SrCaBiI (space group R3m, #160)
functional: PET-OMAD-S (machine-learned potential)
incompressibility: 23 GPa

ordered CuS$_{0.5}$Te$_{0.5}$ (space group P-4m2, #115)
functional: DFT-LDA
lowest zone-centre optic mode frequency (negative when imaginary): 53.07 cm⁻¹

MgScV$_{2}$N (space group P4/mmm, #123)
functional: r²SCAN
calculated bandgap: 0.00 eV

ordered Sr$_{0.8}$Ca$_{0.2}$Te (space group I4/mmm, #139)
functional: r2SCAN+SOC
remark: doubtful
effective mass of electrons: 0.36 m_e

NiPtPd$_{8}$Bi$_{2}$ (space group C2/m, #12), pressure: 4.5 GPa
functional: HSE
cell volume per atom: 15.5 Å3/atom

Cr$_{2}$Pt$_{3}$ (space group I4/mmm, #139)
functional: PET-OMat-S (machine-learned potential)
single-crystal elastic constant C44: 112.8 GPa
isotropic Poisson ratio (VRH): 0.290
polycrystalline P-wave velocity: 4.750 km/s
speed of sound (shear waves, polycrystal): 2.585 km/s
elastic Debye temperature θ$_{D}$: 356.8 K

Hf2NbTe2 (space group I4/mmm)
functional: optB88-vdW
lowest zone-centre optic mode frequency (negative when imaginary): 48.75 cm⁻¹

Pt$_{2}$AlGe (space group Pmc2$_{1}$, #26)
functional: GGA-PBEsol
mean density of states in a window of roughly ±0.4 eV centred on E$_{F}$: 0.247 states/eV per atom
Voigt–Reuss–Hill shear modulus: 60.39 GPa
Young's modulus (Voigt–Reuss–Hill average): 161.8 GPa
ω$_{max}$(Γ) of the simulation cell: 353.4 cm⁻¹
isotropic Poisson ratio (VRH): 0.340
polycrystalline P-wave velocity: 4.392 km/s

Nb2RuAl3 (space group R-3m)
functional: DFT-LDA
mean density of states in a window of roughly ±0.2 eV centred on E$_{F}$: 0.799 states/eV per atom

alpha-GeTe (space group R3m, #160), under biaxial strain of -0.5% in the (0001) plane
functional: r²SCAN
remark: doubtful: two programs disagree under PBEsol
Tr(κ$_{L}$)/3 at room temperature: 3.639 W/mK
κ$_{L}$ perpendicular to c at room temperature: 4.474 W/mK
average κ$_{L}$ at room temperature (isotopically pure): 3.758 W/mK
measured: unstrained GeTe (R3m): thermal conductivity 7 W/(m K) (300 K), thermal conductivity 5.9 W/(m K)

InGa$_{5}$As$_{6}$ (space group P31m, #157), +3% strain along [11-20], no Poisson relaxation
functional: MACE-MPA-0 (machine-learned potential)
lowest zone-centre optic mode frequency (negative when imaginary): 54.56 cm⁻¹

MgTiAuPd (space group F-43m, #216)
functional: HSE
calculated bandgap: 0.00 eV

GaAl$_{2}$PSb$_{2}$ (space group P3m1, #156)
functional: HSE
calculated E$_{g}$^dir: 0.215 eV

Al$_{3}$PAs$_{2}$ (space group Imm2, #44), pressure: 4 GPa
functional: r²SCAN
lattice parameter along the a axis: 3.908 Å
lattice constant b: 11.72 Å
unit-cell edge length c: 5.520 Å
ρ: 3.439 g/cm3
average distance from each atom to its closest neighbor: 2.366 Å
shortest bond length from Al to its first coordination sphere: 2.339 Å

MoPd$_{3}$Se$_{8}$ (space group R-3, #148)
functional: HSE
calculated bandgap: 0.00 eV

CaHgAs (space group P-1, #2)
functional: GGA-PBEsol
calculated bandgap: 0.15 eV

CsSnSbBr6 (space group P312)
functional: GGA-PBEsol
average high-frequency dielectric constant: 3.801
long-wavelength refractive index n$_{∞}$ averaged over polarisation directions: 1.950

hexagonal Mn3Ge (space group P63/mmc), -2.25% uniaxial strain along [0001], other dimensions held
functional: MACE-MPA-0 (machine-learned potential)
strain energy per atom: 4.769 meV per atom
longitudinal stress in uniaxial tension (+) or compression (−): -5.972 GPa

LiRhS$_{2}$ (space group P-3m1, #164)
functional: GGA-PBEsol
lowest zone-centre optic mode frequency (negative when imaginary): 194.5 cm⁻¹

ZrAuGa$_{2}$ (space group P4/mmm, #123)
functional: r²SCAN
remark: doubtful
average band velocity magnitude at E$_{F}$: 6.759 10⁵ m/s

InScO$_{3}$ (space group Imma, #74)
functional: GGA-PBEsol
speed of sound (shear waves, polycrystal): 3.648 km/s
elastic Debye temperature θ$_{D}$: 528.4 K

BaCrF$_{6}$ (space group R-3m, #166), under biaxial strain of -0.5% in the (0001) plane
functional: r²SCAN
remark: doubtful: the run may have ended in a false, metastable or unconverged electronic or spin state
lowest zone-centre optic mode frequency (negative when imaginary): -643.0 cm⁻¹

CaZnAgSi$_{2}$ (space group I-4m2, #119)
functional: HSE
mean density of states in a window of roughly ±0.2 eV centred on E$_{F}$: 0.157 states/eV per atom

RbBiSTe (space group R3m, #160)
functional: PET-OMat-S+D3(BJ) (machine-learned potential)
lowest zone-centre optic mode frequency (negative when imaginary): 56.51 cm⁻¹
Tr(κ$_{L}$)/3 at room temperature: 1.610 W/mK
κ$_{L}$ perpendicular to c at room temperature: 1.766 W/mK
c-axis phonon thermal conductivity κ$_{ph}$ at room temperature: 1.298 W/mK
average κ$_{L}$ at room temperature (isotopically pure): 1.616 W/mK

CuAg$_{3}$Si$_{2}$Se$_{6}$ (space group P1, #1), pressure: 0.5 GPa
functional: GGA-PBEsol
calculated bandgap: 0.40 eV

NbVN$_{2}$ (space group Pmm2, #25), superlattice with 2/2 periodicity
functional: r²SCAN
remark: doubtful
λ$_{ep}$: 0.138
300 K electron mean free path: 13.77 nm

ordered Mg$_{0.4}$Cd$_{0.2}$Zn$_{0.4}$Se (space group I-4m2, #119)
functional: r²SCAN
remark: without LO-TO splitting
top zone-centre optical mode: 335 cm⁻¹

Ba$_{3}$Hf$_{2}$ZrO$_{9}$ (space group Cmmm, #65)
functional: HSE
calculated bandgap: 5.00 eV

Y$_{5}$Te (space group P4/mmm, #123)
functional: r²SCAN
ΔH$_{f}$: -0.42 eV per atom

KPN2 (space group Fd-3m)
functional: GGA-PBEsol
remark: doubtful
hole effective mass m$_{h}$* harmonically averaged over directions: 0.710 m_e

InGaAsSb (space group Pmm2), -1.5% uniaxial strain along [100]
functional: GGA-PBEsol
lowest zone-centre optic mode frequency (negative when imaginary): 30.56 cm⁻¹

MnGa$_{2}$S$_{3}$O (space group P1, #1)
functional: GGA-PBEsol
speed of sound (shear waves, polycrystal): 2.537 km/s
elastic Debye temperature θ$_{D}$: 315.9 K